| compound | functional | remark | thermochemical threshold Eth(0 K) [eV] |
|---|---|---|---|
| gas-phase dissociative ionization e⁻ + GeMe(NMe2) → GeMe + NMe2⁺ (rearranged) + 2 e⁻ | r²SCAN-D4//ωB97X-D3(BJ) | not checked against measurements | 9.12 |
| gas-phase dissociative ionization e⁻ + YH(NEtMe)2 → Y(NEtMe)2 + H⁺ + 2 e⁻ | PBE0-D3(BJ)//ωB97X-D3(BJ) | not checked against measurements | 16.56 |
| gas-phase dissociative ionization e⁻ + SeCl(NMe2) → SeCl + NMe2⁺ (rearranged) + 2 e⁻ | CCSD(T)//ωB97X-D3(BJ) | not checked against measurements | 8.13 |
| the gas-phase dissociative ionization e⁻ + P(NMe2) → P + NMe2⁺ (rearranged) + 2 e⁻ | B2GP-PLYP-D3(BJ)//ωB97X-D3(BJ) | not checked against measurements | 8.51 |
| gas-phase dissociative ionization e⁻ + ScCp2H → ScCpH + Cp⁺ + 2 e⁻ | B2GP-PLYP-D3(BJ)//ωB97X-D3(BJ) | not checked against measurements | 12.87 |
| gas-phase dissociative electron attachment e⁻ + P(NEtMe)2(OH) → P(NEtMe)(OH) + NEtMe⁻ | PBE0-D3(BJ)//ωB97X-D3(BJ) | not checked against measurements | 2.40 |
| gas-phase ion-pair formation e⁻ + Si(NMe2) → Si⁻ + NMe2⁺ (rearranged) + e⁻ | B2GP-PLYP-D3(BJ)//ωB97X-D3(BJ) | not checked against measurements | 8.42 |
| gas-phase dissociative ionization e⁻ + Ti(C5Me5)H3 → Ti(C5Me5)H2 + H⁺ + 2 e⁻ | B2GP-PLYP-D3(BJ)//ωB97X-D3(BJ) | not checked against measurements | 16.09 |